When the aqueous cleavage of the Si-Si bond of Si(OSiH3)(SiH3)2-SiH3 (a cluster model of silicon under its native oxide) by water (associative mechanism, in pure water, 3 extra water molecules treated explicitly) is calculated with ωB97M-V/C-PCM//B3LYP-D4 (remark: this method missed its lab check), the reactant-complex free energy at 25 °C, referenced to the free reactants is 32.2 kJ mol⁻¹, the ΔG‡(TS1) relative to separated reactants (Si–O formation + 2 H transfers, 25 °C) is 108.7 kJ mol⁻¹, the G(first intermediate, adduct) − G(separated reactants) at 25 °C is 108.3 kJ mol⁻¹, the relative Gibbs energy of TS2 (Si-Si cleavage, 25 °C, separated reactants = 0) is 122.3 kJ mol⁻¹, the relative Gibbs energy ΔG of INT2 (bond cleaved, incoming group bound to the central atom, 25 °C, separated reactants as zero) is 117.4 kJ mol⁻¹ and the ΔG(separated reactants → product complex) at 25 °C is -67.4 kJ mol⁻¹.
We ran r²SCAN on an O atom (bonded to 3 In and 1 Ga at 2.11 to 2.25 Å) in InGaZnO$_4$ in the amorphous phase (quenched sample no. 3, free of defects) (remark: such values missed their lab check; a learned potential made the glass) and found that its ¹⁷O QCC (C_Q) is -2.30 MHz and its EFG tensor asymmetry is 0.36.
When a Zn atom (bonded to 4 O; to 5 O without the defect; 3.53 Å from the defect) at interstitial H (charge -1; as a hydroxyl; nearest metals Ga at 2.5 Å, In at 2.6 Å, In at 2.7 Å, Ga at 2.8 Å and In at 3.1 Å) in amorphous In-Ga-Zn oxide (In:Ga:Zn = 4:1:1) is calculated with HSE06 on r2SCAN geometries (remark: such values missed their lab check; a learned potential made the glass; metals trap two of the electrons, and in HSE06 such forms are almost never as stable as charge +1; includes a lasting rearrangement of the glass), the ⁶⁷Zn quadrupole coupling C_Q (eQV_zz/h) is -31.5 MHz.
When Rh$_4$Ba$_3$Ge$_{16}$ in I4/mmm, tetragonal (r2SCAN-relaxed structure) is calculated with r2SCAN + Boltzmann transport with a constant relaxation time (remark: this method missed its lab check on Hall coefficients for a constant mean free path), the ordinary Hall coefficient R$_0$ at 295 K in a weak field parallel to a (negative for electron-like carriers) is 1.72 ×10⁻¹⁰ m³/C, the R$_H$ (ordinary, B → 0, B ∥ c, T = 295 K, negative if electron-like) is 3.70 ×10⁻¹⁰ m³/C and the directional mean of the ordinary Hall coefficient for ω$_{cτ}$ ≪ 1 at 295 K (R$_H$ < 0 for electrons) is 2.38 ×10⁻¹⁰ m³/C.